First-principles data

[HSE06-D3//r²SCAN+rVV10] Mo(CO)6 adsorbed on hydroxylated monoclinic HfO2(001), with 7.6 bridging OH per nm², coverage 0.95 per nm², intact (remark: not checked against measurements): adsorption energy, defined as E(adsorbate/surface) − E(surface) − E(free adsorbate) = -0.84 eV
[rev-vdW-DF2//r²SCAN+rVV10] SiH2(NEt2)2 adsorbed on Si(100)-(2×1), with one NH2 and one H on each dimer, and every NH2 on the same side of the row, coverage 0.42 per nm², intact (remark: not checked against measurements): adsorption energy, defined as E(adsorbate/surface) − E(surface) − E(free adsorbate) = -0.62 eV
[rev-vdW-DF2] SiCl4 adsorbed on Ni/Si-terminated NiSi(111) precovered with 1.9 dmap per nm², 1.54 nm² cell, dmap: 1-dimethylamino-2-propoxide (remark: this method missed its lab check on clean surfaces; the layer has a lower arrangement that the search missed): energy of adsorption (negative = exothermic) = -0.45 eV
[r²SCAN+rVV10] hydroxylated β-Ga2O3(010) (5.8 terminal + 5.8 bridging OH per nm²) with adsorbed C2H4, intact molecule, surface coverage 0.73 nm^-2 (remark: not checked against measurements): adsorption energy, defined as E(adsorbate/surface) − E(surface) − E(free adsorbate) = -0.42 eV
[r²SCAN+rVV10//rev-vdW-DF2] Al(CH3CH(CH2)CH3)2(Me-amd) adsorbed on Al-terminated NiAl(100), Me-amd: N,N'-dimethylacetamidinate (remark: the same calculation in rev-vdW-DF2 missed its lab check; some starts fell apart, so it may be short-lived): energy of adsorption (negative = exothermic) = -3.36 eV, ΔEf [Al(s), CH4(g), NH3(g), H2(g) reference] = 6.28 eV
[RPBE-D3//r²SCAN+rVV10] atomic N adsorbed on hydroxylated monoclinic ZrO2(-111), with 2.3 terminal OH, 2.3 bridging OH and 2.3 H2O per nm², 0.75 adsorbates per nm² (remark: not checked against measurements; at best metastable, as a reacted form is lower in r2SCAN+rVV10; a bond of the surface opens): adsorption energy, defined as E(adsorbate/surface) − E(surface) − E(free adsorbate) = -1.76 eV, adsorption energy relative to ½ N2 = 3.29 eV
[optB88-vdW//rev-vdW-DF2] TiI4 adsorbed on Al-terminated γ-TiAl(110) precovered with 8.8 H per nm², 1.37 nm² cell (remark: the same calculation in rev-vdW-DF2 missed its lab check on clean surfaces): energy of adsorption (negative = exothermic) = -2.79 eV
[r²SCAN+rVV10//rev-vdW-DF2] TaCl5 adsorbate on Al-terminated Al3Ta(110) bearing 4.3 I atoms nm⁻², supercell area of 1.4 nm² (remark: the same calculation in rev-vdW-DF2 missed its lab check on clean surfaces): energy of adsorption (negative = exothermic) = -0.78 eV
[r²SCAN+rVV10//rev-vdW-DF2] Ti(N(CH3)2)2Cl2 adsorbed on Si/Ti-terminated C54-TiSi2(131) (axes a < b < c) (remark: the same calculation in rev-vdW-DF2 missed its lab check): energy of adsorption (negative = exothermic) = -3.55 eV, ΔEf (vs. Ti(s), CH4(g), NH3(g), HCl(g), H2(g)) = -3.24 eV
[vdW-DF2] MoO2Cl2 on unpassivated, bare Ni(100), intact molecule, surface coverage 1.04 nm^-2 (remark: the same calculation in r2SCAN+rVV10 missed its lab check; at best metastable, as a reacted form is lower in r2SCAN+rVV10): adsorption energy, defined as E(adsorbate/surface) − E(surface) − E(free adsorbate) = -1.40 eV
[RPBE-D3//r²SCAN+rVV10] EtOH adsorbed on AlN(0001), with three F for every four top Al atoms, intact molecule, surface coverage 1.00 nm^-2 (remark: not checked against measurements; the slab has an unscreened polarization field; a bond of the surface opens): adsorption energy, defined as E(adsorbate/surface) − E(surface) − E(free adsorbate) = -2.29 eV
[RPBE//rev-vdW-DF2] RhF6 adsorbed on NH-precovered Rh(111) with 6.0 NH per nm², supercell area of 1.01 nm² (remark: the same calculation in rev-vdW-DF2 missed its lab check on clean surfaces; the layer rearranges into a higher form than its reference, and a lower one may exist): energy of adsorption (negative = exothermic) = -3.51 eV, change in adsorption energy relative to the clean surface (positive = weaker binding) = -0.45 eV
[optB88-vdW//rev-vdW-DF2] C2H4 on Al-terminated D0₂₃-ZrAl3(110) (remark: the same calculation in rev-vdW-DF2 missed its lab check): energy of adsorption (negative = exothermic) = -1.08 eV, formation energy (reference species: CH4(g), H2(g)) = 1.24 eV
[RPBE//rev-vdW-DF2] BH3 adsorbed on Mo(321) precovered with 7.2 Cl per nm², 1.11 nm² cell (remark: the same calculation in rev-vdW-DF2 missed its lab check on clean surfaces; the layer rearranges into a higher form than its reference, and a lower one may exist): energy of adsorption (negative = exothermic) = -1.50 eV, change in adsorption energy relative to the clean surface (positive = weaker binding) = 0.79 eV
[r²SCAN+rVV10] aniline adsorbed on hydroxylated α-Al2O3(1-102), with 4.1 terminal OH and 4.1 bridging OH per nm², intact molecule, surface coverage 0.82 nm^-2 (remark: not checked against measurements): adsorption energy, defined as E(adsorbate/surface) − E(surface) − E(free adsorbate) = -2.06 eV
[rev-vdW-DF2] MoF6 on the unpassivated, Ti-terminated (111) surface of TiN, intact molecule, surface coverage 1.08 nm^-2 (remark: the same calculation in r2SCAN+rVV10 missed its lab check; at best metastable, as a reacted form is lower in r2SCAN+rVV10): adsorption energy, defined as E(adsorbate/surface) − E(surface) − E(free adsorbate) = -3.97 eV
[HSE06-D3//r²SCAN+rVV10] RuCp2 adsorbed on fluorinated anatase TiO2(001), with 4.7 terminal F per nm², coverage 0.78 per nm², intact (remark: not checked against measurements; the real surface's reconstruction is left out): adsorption energy, defined as E(adsorbate/surface) − E(surface) − E(free adsorbate) = -0.71 eV
[rev-vdW-DF2] NH3 on the methylcyclopentadienyl-modified Ru(0001) slab (initial MeCp surface density 1.9 per nm²), supercell area of 1.59 nm² (remark: this method missed its lab check on clean surfaces): energy of adsorption (negative = exothermic) = -0.84 eV
[r²SCAN+rVV10//rev-vdW-DF2] CH3 adsorbed on Al/Sc-terminated Al3Sc(111) precovered with 10.3 Sc per nm², 1.16 nm² cell (remark: the same calculation in rev-vdW-DF2 missed its lab check on clean surfaces; may include the slab's own magnetism): energy of adsorption (negative = exothermic) = -2.77 eV, change in adsorption energy relative to the clean surface (positive = weaker binding) = -0.71 eV
[r²SCAN+rVV10//rev-vdW-DF2] atomic I adsorbed on Si-terminated PtSi(011) (axes b < a < c) precovered with 4.4 PF3 per nm², 1.58 nm² cell (remark: the same calculation in rev-vdW-DF2 missed its lab check on clean surfaces; the layer rearranges into a lower form than its reference; an adsorbed state may be short-lived; the search may have missed a lower arrangement of the layer): energy of adsorption (negative = exothermic) = -2.15 eV, change in adsorption energy relative to the clean surface (positive = weaker binding) = 0.73 eV
[rev-vdW-DF2] adsorbed SiCl3F on Co/Si-terminated CoSi2(110) (remark: this method missed its lab check): energy of adsorption (negative = exothermic) = -0.40 eV, formation energy relative to HF(g), SiH4(g), HCl(g) and H2(g) = -4.04 eV
[RPBE//rev-vdW-DF2] Ir(MeCp)(chd) adsorbed on Ir(100), chd: 1,3-cyclohexadiene (remark: the same calculation in rev-vdW-DF2 missed its lab check; an adsorbate's ring lies on the surface, and has nearly left its metal): energy of adsorption (negative = exothermic) = -1.92 eV, ΔEf (vs. Ir(s), CH4(g), H2(g)) = 13.10 eV
[RPBE-D3//r²SCAN+rVV10] BF3 on GaN(0001) with 75% of top Ga sites capped by NH2 and 25% by NH3, intact molecule, surface coverage 0.95 nm^-2 (remark: not checked against measurements; the slab has an unscreened polarization field): adsorption energy, defined as E(adsorbate/surface) − E(surface) − E(free adsorbate) = -0.91 eV
[RPBE//rev-vdW-DF2] HCl adsorption on the Ru/Si-terminated CsCl-type RuSi(110) surface bearing 6.2 P per nm², supercell area of 0.97 nm² (remark: the same calculation in rev-vdW-DF2 missed its lab check on clean surfaces): energy of adsorption (negative = exothermic) = 0.09 eV